Y-Pt-Zn compound Y3PtZn2 (P-3m1, #164) by SevenNet-0 (machine-learned potential) -> elastic constant C44 21.60 GPa, νH 0.378, aggregate compressional wave velocity VP 3.813 km s⁻¹, transverse wave speed cT in a polycrystalline solid 1.691 km s⁻¹, Debye temperature derived from elastic moduli 201.8 K
cadmium selenide (CdSe) (R-3m, #166), in the CdTe lattice by PET-OMat-S+D3(BJ) (machine-learned potential) -> elastic constant C44 1.97 GPa, νH 0.145 [experimental value: unstrained CdSe (P63mc): Poisson's ratio 0.37]
gadolinium thallium sulfide (GdTlS2) (R-3m, #166) by MACE-MPA-0 (machine-learned potential) -> elastic constant C44 20.31 GPa, νH 0.263, aggregate compressional wave velocity VP 3.269 km s⁻¹, transverse wave speed cT in a polycrystalline solid 1.853 km s⁻¹, Debye temperature derived from elastic moduli 204.4 K
LaMn2 (Fd-3m), on the lattice of LaAl2 by DFT-PBEsol -> elastic constant C44 12.31 GPa, max. atomic spin moment ms 3.376 μB, νH 0.309, aggregate compressional wave velocity VP 2.618 km s⁻¹, transverse wave speed cT in a polycrystalline solid 1.377 km s⁻¹, Debye temperature derived from elastic moduli 164.0 K